Computed values

## AlH₂(BH₄) (Pban)
r²SCAN+D4 results
E_form: 0.08 eV atom⁻¹

## NaTaWO₆ (Imma)
DFT-r2SCAN results
mean atomic volume: 15.4 Å³/atom